DFT results

Calculations on an In atom (bonded to 6 O at 2.10 to 2.31 Å) in amorphous InGaZnO$_{4}$ quenched at 3 K/ps (melt-quench model no. 8, without defects) with r2SCAN with semicore states (remark: such values missed their lab check, which had only other elements; a learned potential made the glass) yield a ¹¹⁵In NQCC (C_Q) of -292 MHz.